First-principles data

[r²SCAN+rVV10 shifted to the HSE06 gap] F4GeZn (C2/c): refractive index at long wavelengths = 1.70, electronic permittivity = 2.90, refractive index at 589 nm = 1.74, birefringence at long wavelengths = 0.087, birefringence at 589 nm = 0.104, Abbe number = 25
[r²SCAN + spin-orbit coupling] Ag2F7ScZn (Imm2): valence spin splitting = 0.00 meV, conduction spin splitting = 0.00 meV
[r²SCAN] B2K3Nb3O12 (P-62m): electrons per atom (filled shells, K 3p) = 6.0, band centre from the valence band top (filled shells, K 3p) = -11.38 eV, electrons per atom (filled shells, Nb 4d) = 2.5, band centre from the valence band top (filled shells, Nb 4d) = -3.66 eV, electrons per atom (filled shells, B 2p) = 1.1, band centre from the valence band top (filled shells, B 2p) = -4.33 eV
[r²SCAN] Cs2O14Te2U3 (P-1): electrons per atom (filled shells, Te 5s) = 1.3, band centre from the valence band top (filled shells, Te 5s) = -8.24 eV, electrons per atom (filled shells, Te 5p) = 1.9, band centre from the valence band top (filled shells, Te 5p) = -4.20 eV, electrons per atom (filled shells, O 2p) = 4.6, band centre from the valence band top (filled shells, O 2p) = -2.39 eV
[r²SCAN+U+rVV10] C7H11NNiO8 (P-1): electrons per atom (filled shells, C 2p) = 2.5, band centre from the valence band top (filled shells, C 2p) = -5.44 eV, electrons per atom (filled shells, O 2p) = 4.9, band centre from the valence band top (filled shells, O 2p) = -3.72 eV
[r²SCAN + spin-orbit coupling] RaIn2O4 (P21/m): valence spin splitting = 0.00 meV, valence spin splitting coefficient α = 0.00 eV Å, conduction spin splitting = 0.00 meV, conduction spin splitting coefficient α = 0.00 eV Å
[r²SCAN] CsNaO8Os2 (P-3m1): distance to the next valence band of its spin = 0.00 eV
[r²SCAN] Yb2(C2O4)(HPO3)2·4H2O (P-1): net moment = 0.03 μB per atom